## MgV₂Br₆ (space group C2/m)
HSE06+D3(BJ) results
remark: not the ground state; doubtful
directional harmonic mean hole mass ⟨1/m_h*⟩⁻¹: 4.919 mₑ

## RbAgH₂I₄ (space group I222)
DFT-PBEsol results
remark: doubtful
directional harmonic mean hole mass ⟨1/m_h*⟩⁻¹: 0.950 mₑ

## Ag₂GaBSe₂S₂ (space group C2)
DFT (LDA) results
directional harmonic mean hole mass ⟨1/m_h*⟩⁻¹: 0.660 mₑ
mixing energy relative to Ag₂GaBS₄ and Ag₂GaBSe₄ in the I4̄ structure: 2.202 meV atom⁻¹

## PdPbF₆ (space group R3̄m)
DFT (LDA) results
directional harmonic mean hole mass ⟨1/m_h*⟩⁻¹: 2.073 mₑ

## AgSnI₃ (space group P1)
DFT-PBEsol results
remark: doubtful
directional harmonic mean hole mass ⟨1/m_h*⟩⁻¹: 0.637 mₑ

## Ba₄HfSnO₈ (space group Cmmm)
DFT (r2SCAN) results
remark: doubtful
directional harmonic mean hole mass ⟨1/m_h*⟩⁻¹: 1.890 mₑ

## LaY₃Pd₄O₁₀ (space group Pm)
DFT-PBEsol results
remark: doubtful
directional harmonic mean hole mass ⟨1/m_h*⟩⁻¹: 3.359 mₑ

## GaAl4Sb5 (space group I-4m2)
DFT (r2SCAN) results
directional harmonic mean hole mass ⟨1/m_h*⟩⁻¹: 0.217 mₑ

## Sr₂AuP (space group R3m)
WC results
remark: doubtful
directional harmonic mean hole mass ⟨1/m_h*⟩⁻¹: 1.520 mₑ

## K₂SnCl₂I₄ (space group C2/m)
DFT (r2SCAN) results
directional harmonic mean hole mass ⟨1/m_h*⟩⁻¹: 0.911 mₑ

## MgZn₂In₂Se₆ (space group P1)
LDA+U results
directional harmonic mean hole mass ⟨1/m_h*⟩⁻¹: 0.320 mₑ

## SnHfSi₂O₈ (space group Cmm2)
DFT (LDA) results
directional harmonic mean hole mass ⟨1/m_h*⟩⁻¹: 1.763 mₑ